First-principles data

Task: estimate the PBEsol + Boltzmann transport with a constant relaxation time result for HfSiTe in P4/nmm (r2SCAN structure) (remark: the same calculation in r2SCAN missed its lab check on Hall coefficients for a constant mean free path; without dispersion, so weakly bound layers or chains may lie too far apart; so anisotropic that a polycrystal's value can lie far from the mean).
Answer: ordinary weak-field Hall coefficient at 295 K (negative if electron-like) (field along a) -3.22 ×10⁻¹⁰ m³/C, ordinary weak-field Hall coefficient at 295 K (negative if electron-like) (field along c) 1.68 ×10⁻¹⁰ m³/C and ordinary weak-field Hall coefficient at 295 K (negative if electron-like) (averaged over directions) -1.59 ×10⁻¹⁰ m³/C

Task: estimate the r²SCAN+rVV10 result for EtNH2 adsorbed on Ir(111), with a quarter layer of O in fcc hollows (2×2) (coverage 0.98 per nm², intact) (remark: not checked against measurements).
Answer: adsorption energy (negative if bound) -1.98 eV

Task: estimate the ωB97M-V//ωB97X-D3(BJ) result for the gas-phase dissociative ionization e⁻ + GeMe(OH)3 → Ge(OH)3⁺ + CH3 + 2 e⁻ (remark: not checked against measurements).
Answer: thermochemical threshold energy at 0 K 11.16 eV

Q: What does ωB97M-V//ωB97X-D3(BJ) give for the gas-phase ligand exchange ScCp3 + Al(CH3)3 → Sc(CH3)Cp2 + Al(CH3)2Cp (remark: not checked against measurements)?
A: The reaction enthalpy at 298 K is 50.8 kJ/mol, the Gibbs energy of reaction at 100 °C and 1 bar is 34.9 kJ/mol, the Gibbs energy of reaction at 200 °C and 1 bar is 31.0 kJ/mol, the Gibbs energy of reaction at 300 °C and 1 bar is 27.3 kJ/mol and the Gibbs energy of reaction at 400 °C and 1 bar is 23.5 kJ/mol.

Q: What does r²SCAN with semicore states give for an In atom (bonded to 6 O at 2.09 to 2.30 Å) in amorphous In-Ga-O with In:Ga = 3:1 (defect-free, quenched sample 1) (remark: such values missed their lab check, which had only other elements; a learned potential made the glass)?
A: The quadrupole coupling C_Q of ¹¹⁵In is 132 MHz.

Q: What does r²SCAN ΔSCF give for a Ga atom (neighbours O at 1.80, 1.88 and 1.90 Å; H at 1.58 Å; nearest metal Zn at 3.23 Å; 1.58 Å from the defect) at an O vacancy holding one H (charge -1; as H on metal; the missing O was bonded to 2 Ga and 1 Zn; nearest metals Zn at 1.6 Å, Ga at 1.8 Å, Ga at 1.9 Å, Zn at 3.2 Å and In at 3.3 Å) in InGaZnO$_{4}$ in the amorphous phase (remark: not checked against measurements; a learned potential made the glass; it may ionize in a larger cell; metals trap two of the electrons, and in HSE06 such forms are almost never as stable as charge +1; without the cell's charged background, about 0.2 eV higher per unit of positive charge)?
A: The core-level Ga 2p binding-energy shift (relative to its element's mean in the defect-free film) is -0.10 eV.

Task: estimate the LAK ΔSCF on r²SCAN geometries result for the O atom (of those within 4 Å) whose 1s level changes most at an O vacancy holding one H (charge -1; with two electrons trapped on metals) in amorphous InGaZnO_x (In/Ga/Zn molar ratio 5/1/3) (remark: not checked against measurements; a learned potential made the glass; most sites may ionize in a larger cell; most sites are probably less stable than at charge +1).
Answer: scatter (1σ) of the core-level O 1s binding-energy shift (over 6 sites) 0.50 eV

Task: estimate the r²SCAN-D4//PBE0-D3(BJ) result for the gas-phase reaction [B(OMe)3]2 → 2 B(OMe)3 (remark: not checked against measurements; the dimer is a loose pair).
Answer: dissociation enthalpy at 298 K 23.3 kJ/mol

Q: What does transition-state theory on optB88-vdW//r²SCAN+rVV10 give for tetrakis(dimethylamido)titanium adsorbed on a full inhibitor layer of bis(dimethylamino)dimethylsilane (bound by SiMe2(NMe2)2 → SiC6H17N2* + ½ H2; 1.9 per nm²), less one molecule per cell, on bare Ru(0001) (1.57 nm² cell) (remark: not checked against measurements; it binds more strongly between the inhibitors; rates may be too high at low temperature; with estimated vibrations)?
A: The Arrhenius activation energy of molecular desorption (250 °C) is 1.21 eV, the log10 of the rate constant of molecular desorption in s⁻¹ (150 °C) is 4.4, the log10 of the rate constant of molecular desorption in s⁻¹ (250 °C) is 7.2 and the log10 of the rate constant of molecular desorption in s⁻¹ (350 °C) is 9.0.

Q: What does optB88-vdW//rev-vdW-DF2 give for the reaction IrCl(CO)3* + AlCl3* → Ir(CO)3* + AlCl4* on Al/Ir-terminated IrAl(110) (remark: the same calculation in rev-vdW-DF2 missed its lab check; only an estimate, as no saddle converged; further bonds break past the saddle)?
A: The activation barrier from the separately adsorbed reactants is 0.31 eV.

Q: What does r²SCAN with HSE06 band edges give for a Mg-for-Zr substitution (Mg$_{Zr}$) in ordered Hf$_{0.5}$Zr$_{0.5}$O$_{2}$ in P-1 (an ordered alloy, with the pure elements as reservoirs) (remark: not checked against measurements)?
A: The formation energy with Fermi level in mid gap is 4.54 eV and the most stable charge with Fermi level in mid gap is -2 e.

Q: What does RPBE give for off-center H on Si's site in TiSi in Pnma (remark: not checked against measurements)?
A: The formation energy relative to that of H's most stable site (extreme Ti-rich limit, where a native defect costs no energy) is 0.00 eV, the formation energy relative to that of H's most stable site (extreme Si-rich limit, where a native defect costs no energy) is 2.62 eV and the formation energy relative to that of H's most stable site (chemical potentials midway between their two extremes) is 1.02 eV.

Task: estimate the transition-state theory on rev-vdW-DF2//r²SCAN+rVV10 result for the reaction Ru(EtCp)2 → C14H17Ru* + H* (by C-H scission, and then H2O leaves to the gas; Ru(EtCp)2 = bis(ethylcyclopentadienyl)ruthenium) at a full inhibitor layer of acetylacetone (enol) (bound by Hacac + OH* → C5H7O2* + H2O; 2.8 per nm²), less one molecule per cell, on Cu$_{2}$O(100) model of the Cu native oxide, with 5.6 bridging OH sites per nm² (1.43 nm² cell, gas at 10 Pa) (remark: not checked against measurements; with estimated vibrations).
Answer: log10 of the net rate per site in s⁻¹, ignoring competing reactions (150 °C) -9.5, log10 of the net rate per site in s⁻¹, ignoring competing reactions (250 °C) -7.9 and log10 of the net rate per site in s⁻¹, ignoring competing reactions (350 °C) -6.7

Q: What does HSE06 ΔSCF on r²SCAN+rVV10 geometries give for a C atom (in CHF2; bonded to H and 2 F, and to Si of the surface) of reacted CF2 (turned into CHF2 (with H from the slab, on Si)) on H/Si(110) (1 ML, one H on each top Si) (coverage 0.80 per nm²) (remark: not checked against measurements; other products may be lower)?
A: The core-level C 1s binding-energy shift (relative to C bonded to 2 F in gaseous CF2) is -5.55 eV.

Q: What does r²SCAN ΔSCF on r²SCAN+rVV10 geometries give for a C atom (bonded to 3 H and Al) of gaseous methylaluminium (AlMe) (isolated molecule) (remark: its lab check passed, but lacked some of these elements)?
A: The core-level C 1s binding energy (from the vacuum level, calibrated to one measured line) is 289.38 eV, the core-level C 1s binding-energy shift (relative to C bonded to 4 H in gaseous CH4) is -1.46 eV, the initial-state part of the C 1s shift (relative to C bonded to 4 H in gaseous CH4) is -0.49 eV and the final-state (screening) part of the C 1s shift (relative to C bonded to 4 H in gaseous CH4) is -0.97 eV.

Task: estimate the transition-state theory on optB88-vdW//r²SCAN+rVV10 result for Mo(CO)6 adsorbed on amorphous Si$_{3}$N$_{4}$ with 4.3×10¹⁴ cm⁻² NH$_{2}$ and 4.3×10¹⁴ cm⁻² NH (1.16 nm² cell) (remark: not checked against measurements; one patch of a glass that a learned potential made; the slab has a lower form).
Answer: Arrhenius activation energy of molecular desorption (250 °C) 0.51 eV, log10 of the rate constant of molecular desorption in s⁻¹ (150 °C) 10.7, log10 of the rate constant of molecular desorption in s⁻¹ (250 °C) 11.9 and log10 of the rate constant of molecular desorption in s⁻¹ (350 °C) 12.7

Task: estimate the scalar-relativistic r²SCAN result for a free pair of neutral copper and palladium atoms (lowest electronic state found).
Answer: energy of the next electron configuration found above the lowest (2 Å apart) 0.37 eV and energy of the next electron configuration found above the lowest (2.2 Å apart) 0.33 eV

Q: What does transition-state theory on HSE06-D3(BJ)//r²SCAN+rVV10 give for the reaction O-H* + Ru(cymene)(chd) → O-Ru(chd)(cymene·H)* (Ru(cymene)(chd) = (1,3-cyclohexadiene)(p-cymene)ruthenium) at a full inhibitor layer of (dimethylamino)trimethylsilane (bound by SiMe3(NMe2) + H* → SiC3H9* + C2H7N; 0.7 per nm²) on SiOCH model surface of methylated a-SiO$_{2}$ (2.8 Si-CH$_{3}$/nm², 1.4 OH/nm²) (1.45 nm² cell, gas at 10 Pa) (remark: not checked against measurements; an unconfirmed saddle; one patch of a glass that a learned potential made; the product can fall back, so it assumes a further step that takes 1 s; the slab may have a lower form; with estimated vibrations)?
A: The log10 of the net rate per site in s⁻¹, ignoring competing reactions (150 °C) is -25.3, the log10 of the net rate per site in s⁻¹, ignoring competing reactions (250 °C) is -23.6 and the log10 of the net rate per site in s⁻¹, ignoring competing reactions (350 °C) is -22.4.

Task: estimate the r²SCAN on HSE06 geometries result for interstitial W in 4H-SiC in P63mc (4H polytype, charge +3, spin 1/2, about Cs symmetry, nucleus: W with 6 C at 1.98 to 2.48 Å and 5 Si at 2.25 to 2.50 Å, part of the defect and with the most spin).
Answer: net spin on the atom (in its Voronoi cell) 0.392 electrons

Task: estimate the transition-state theory on r²SCAN+rVV10 result for the reaction Hf(NMe2)4 → Hf(NMe2)3* + NMe2* (Hf(NMe2)4 = tetrakis(dimethylamido)hafnium) at a full inhibitor layer of 1,3-dimethylimidazol-2-ylidene (bound by IMe → C5H7N2* + ½ H2; 3.4 per nm²) on bare Cu(111) surface (1.48 nm² cell, gas at 10 Pa) (remark: not checked against measurements; from a constrained structure, not a true saddle; the final products' energy is unknown; the inhibitors move aside, over an unknown barrier; with estimated vibrations).
Answer: log10 of the net rate per site in s⁻¹, ignoring competing reactions (150 °C) -41.7, log10 of the net rate per site in s⁻¹, ignoring competing reactions (250 °C) -34.7 and log10 of the net rate per site in s⁻¹, ignoring competing reactions (350 °C) -30.0

Task: estimate the r²SCAN+rVV10 result for Pt(MeCp)Me3 adsorbed on bare C54-TiSi2(001) (coverage 0.64 per nm², intact) (remark: partly dissociated, with a bond stretched by over 18%; the thin slab distorts; the surface is metastable, as it has a lower form; at best metastable, as a reacted form is lower in r2SCAN+rVV10).
Answer: net Bader charge on the adsorbate -1.40 e and work function change on adsorption -0.17 eV

Q: What does r²SCAN+rVV10 give for wurtzite AlN co-doped with Mg (4.17% of cation sites) and Ti (4.17% of cation sites) (stress-free, one quasi-random Al44Mg2Ti2N48 cell, uniform polarization reversal through the layered hexagonal structure)?
A: The volume per cation site (at the transition state) is 19.91 Å³, the c/a ratio (at the transition state) is 1.309 and the calculated band gap (at the transition state) is 2.1 eV.

Task: estimate the CCSD(T)//ωB97X-D3(BJ) result for the gas-phase dissociative electron attachment e⁻ + ZrCpH → ZrCp⁻ + H (remark: not checked against measurements).
Answer: thermochemical threshold energy at 0 K 2.39 eV

Task: estimate the RPBE//r²SCAN+rVV10 result for the etch step (*Ge)(*GeF)(*Si)SiF + F2(g) → (*Ge)(*Si)SiF2 + *GeF2 (F2 breaking the Si-Ge dimer bond) on Si$_{0.5}$Ge$_{0.5}$(100)-(2×1), with one F on each dimer atom (at a site where one Si atom starts bonded to F at 1.59, Si at 2.36, Ge at 2.39, Ge at 2.47 Å, 1.22 nm² cell) (remark: not checked against measurements; one random arrangement of the alloy).
Answer: reaction energy (from the separated reactants to the product) -6.59 eV

Task: estimate the r²SCAN+rVV10 result for a free-standing (-111) slab of monoclinic (P21/c) Hf$_{0.5}$Zr$_{0.5}$O$_{2}$ with 6 cation layers (Hf and Zr in alternate planes, bare, doped with 2 La for Hf and 1 O vacancy per 44 Å² cell, dopants in the outermost cation layer) (remark: not checked against measurements; the k-mesh can miss a band edge).
Answer: ionisation energy (face near the dopants) 5.23 eV, ionisation energy (far face) 6.84 eV, electron affinity (face near the dopants) 1.40 eV, electron affinity (far face) 3.00 eV and calculated band gap (counting any surface states) 3.8 eV

Q: What does ωB97M-V/SMD//B3LYP-D4 give for the first intermediate in the aqueous cleavage of the Si-O bond of Si(OSiH3)2(OH)-OSiH3 (a cluster model of SiO2) by water (helped by H2SO4) (3 further explicit waters, etchant at 1 mol/L, its parts already together, associative path; at this point: adduct)?
A: The Si-O Wiberg bond order (bond to the leaving group) is 0.55, the intrinsic atomic orbital charge on the central Si is 1.88 e and the intrinsic atomic orbital charge on the leaving O is -0.98 e.

Q: What does rev-vdW-DF2 give for CH$_{3}$NH$_{2}$* → CH$_{2}$NH$_{2}$* + H* on Ni(111)?
A: The C-H distance in the transition state (breaking bond) is 1.51 Å, the magnitude of the transition state's imaginary frequency (rigid slab) is 1003 cm-1, the net Bader charge on the adsorbate in the transition state is -0.01 e and the zero-point correction to the forward barrier is -0.18 eV.

Q: What does ωB97M-V/C-PCM//B3LYP-D4 give for Ge–Ge bond scission in the Ge model cluster GeH$_{2}$F–GeH$_{3}$ by F⁻(aq) (3 further explicit waters, etchant at 1 mol/L, an alternative to the lowest path found, associative path) (remark: this method missed its lab check; rough, as a constrained structure stands in for a saddle; ωB97M-V's barriers for Ge and SiGe are far above those from measured etch rates)?
A: The Gibbs energy barrier at 25 °C (largest rise from the reactants or any minimum reached first) is 112.7 kJ/mol.

Q: What does r²SCAN+rVV10 give for one W atom on free-standing monolayer 1H-WS2 with a vacancy of one W and three of its S neighbours (cut from the upper face) (at the transition state for passing through) (remark: the top is a crossing of two electronic states)?
A: The height above the sheet's mid-plane is 0.07 Å, the Bader charge of W is 1.11 e, the shortest W-S distance is 2.36 Å, the shortest W-W distance is 2.77 Å and the deformation energy of the sheet is 2.11 eV.

Task: estimate the DFT (r2SCAN) result for Y3Ru in Pnma (r2SCAN structure, axes c < a < b).
Answer: product ρλ of resistivity and mean free path (constant mean free path, along a) 45.2 ×10⁻¹⁶ Ω m², product ρλ of resistivity and mean free path (constant mean free path, along b) 31.4 ×10⁻¹⁶ Ω m², product ρλ of resistivity and mean free path (constant mean free path, along c) 33.4 ×10⁻¹⁶ Ω m² and product ρλ of resistivity and mean free path (constant mean free path, from the conductivity's mean over directions) 35.7 ×10⁻¹⁶ Ω m²

Task: estimate the LAK + Boltzmann transport with a constant mean free path result for half-Heusler MgNiBi (r2SCAN structure) (remark: the same calculation in r2SCAN missed its lab check).
Answer: ordinary weak-field Hall coefficient at 295 K (negative if electron-like) 2.17 ×10⁻¹⁰ m³/C

Task: estimate the CCSD(T)//ωB97X-D3(BJ) result for the gas-phase dissociative electron attachment e⁻ + InMe(tBu) → InMe + tBu⁻ (remark: not checked against measurements).
Answer: thermochemical threshold energy at 0 K 0.70 eV